Computed values

* cadmium pyroniobate (Cd2Nb2O7) (space group I41md): HSE06 computed direct gap Eg^dir 4.00 eV
* Gd7Cu16ZnO32 (space group P2): r2SCAN (remark: the magnetic order is undecided) net magnetization 1.0 μB per atom
* Ca13Al14 (space group C2/m): r2SCAN enthalpy of formation -0.3 eV/atom
* Sc2W3O12 (space group Pbcn): r2SCAN+rVV10 theoretical density 4.56 g/cm^3, energy relative to competing phases 37 meV atom⁻¹, cohesive energy (E_coh) 6.77 eV/atom; vs measured: density 4440 kg/m³
* KPt4Si4 (space group I422), (110) surface: r2SCAN surface energy per unit area 0.8 J/m^2
* LiPt3 (space group Cmmm): r2SCAN G-modulus 93 GPa, Young modulus 243 GPa
* WSiO5 (space group P4/n), (001) surface: r2SCAN ionization energy 8.7 eV
* MnCr2O5 (space group Cmcm), (110) surface: r2SCAN+rVV10 surface energy per unit area 1.2 J/m^2
* AgAu2Al6 (space group P-3m1), (01-11) surface: r2SCAN surface energy per unit area 1.2 J/m^2
* Al2Te2Se (space group Cc), Mg on Al's site: the study of a defect (r2SCAN+rVV10, against HSE06's band edges, with one trapped carrier's self-interaction removed) E_form (mid-gap Fermi level, growth conditions favoring the defect) 0.31 eV
* ordered HgGe0.5Si0.5S2 (space group I-42m): r2SCAN+rVV10 net magnetization 0.0 μB per atom
* Hf3TiGe7TcF32 (space group Cm): r2SCAN+rVV10 (remark: the magnetic order is undecided) largest local moment 3.49 μ_B, spontaneous magnetization 0.09 T, energy change from FM to the most stable non-FM ordering 0.0 meV per magnetic atom